Simulation summary

Q: What does r²SCAN give for ordered In0.5Ga0.5Bi (P3m1, #156) (remark: metallic, and in good metals electrons carry most of the heat; the lattice part leaves out scattering by electrons, so may be too high)?
A: The lowest optical phonon frequency at Γ (imaginary shown as negative) is 18.39 cm-1, the mean κ_lat (T = 300 K) is 4.636 W/(m K), the κL (⊥ c, 300 K) is 5.070 W/(m K) and the direction-averaged lattice contribution to the thermal conductivity at room temperature with every element isotopically pure is 4.653 W/(m K).